Simulation summary

According to r²SCAN, LaPt₃Sb (space group I4mm, No. 107) has a Sb quadrupolar coupling constant C_Q (absolute value) of 61.8 MHz and a frequency of the uppermost Sb NQR line of 18.5 MHz.
According to r²SCAN, EuAu3 (space group Cmcm) has a Eu 5d partial density of states at the Fermi level per eV per Eu atom of 0.25, a Eu 4f partial density of states at the Fermi level per eV per Eu atom of 1.00 and an Au 5d partial density of states at the Fermi level per eV per Au atom of 0.043.
According to r2SCAN+rVV10, yttrium oxynitrate (space group Aem2, No. 39) has an in-plane electron effective mass of 3.3 m0, a m*_DOS (electrons) of 3.4 m0, a CB effective density of states at room temperature of 1.6e+20 cm^-3, a splitting between the lowest and second-lowest conduction bands of 0.25 eV, a hole effective mass of 3.1 m0 and an in-plane hole effective mass m*_h,∥ of 2.6 m0.
At the r2SCAN+rVV10 level, C₅H₈N₂O₅ (space group P1̄, No. 2) shows a formation energy from the elements of -0.69 eV atom⁻¹.
According to HSE, CoO2 (space group Pnnm) has a largest sphere-integrated O moment magnitude of 0.40 μB and a largest sphere-integrated Co moment magnitude of 0.15 μB.
At the r²SCAN level, potassium lanthanum hexacyanoferrate(II) (space group P3̄1c, No. 163) shows a G of 11.8 GPa, a Young's modulus E of 31.3 GPa, a Poisson's coefficient ν of 0.33, a ρ of 2.36 g/cm3, a bulk modulus (K) of 30.3 GPa and a universal anisotropy factor A_U of 1.4.
According to r²SCAN, Sr₂Cu₃AgP₄ (space group P4̄m2, No. 115) has a G of 37.0 GPa, a Young's modulus E of 97.6 GPa, a Poisson's coefficient ν of 0.32, a ρ of 5.63 g/cm3, a bulk modulus (K) of 89.5 GPa and a universal anisotropy factor A_U of 0.48.
According to r²SCAN, LaSc3Au2 (space group Pmc21) has an elastic constant C44 of 16.2 GPa, an elastic constant C55 of 26.0 GPa and an elastic constant C66 of 40.3 GPa.